First-principles data

crystal; space group; method; Si-site Vzz [×10²¹ V/m²]; Si-site field-gradient asymmetry parameter
Sr2Rh2Si; C2/c; DFT-r2SCAN; 3.46; 0.77